{"formula": "the reaction CHOH* → CH* + OH* on Si-terminated NbSi2(10-12)", "xc": "rev-vdW-DF2", "C-O separation at the saddle point for the dissociating bond [Å]": 1.95, "ν‡ (magnitude of the imaginary frequency, fixed slab) [cm-1]": 390, "q_Bader(ads) at the TS [e]": -1.53, "ZPE difference between transition state and initial state [eV]": -0.06}
{"formula": "elementary step CH2C(O)O* + * → CH2CO* + O* on Cu(111)", "xc": "rev-vdW-DF2", "C-O separation at the saddle point for the dissociating bond [Å]": 2.27, "ν‡ (magnitude of the imaginary frequency, fixed slab) [cm-1]": 150, "q_Bader(ads) at the TS [e]": -0.90, "ZPE difference between transition state and initial state [eV]": -0.07}
{"formula": "surface reaction cyclo[C(CH2CH3)(O)CHCHCHCH](ads) → EtCp(ads) + O(ads) on Ru(0001)", "xc": "rev-vdW-DF2", "C-O separation at the saddle point for the dissociating bond [Å]": 1.80, "ν‡ (magnitude of the imaginary frequency, fixed slab) [cm-1]": 383, "q_Bader(ads) at the TS [e]": -0.94, "ZPE difference between transition state and initial state [eV]": -0.04}
{"formula": "the reaction CH3C(O)2CHC(CH3)O* → acac* + O* on Rh(111)", "case": "acac: acetylacetonate", "xc": "rev-vdW-DF2", "C-O separation at the saddle point for the dissociating bond [Å]": 1.66, "ν‡ (magnitude of the imaginary frequency, fixed slab) [cm-1]": 200, "q_Bader(ads) at the TS [e]": -1.25, "ZPE difference between transition state and initial state [eV]": -0.04}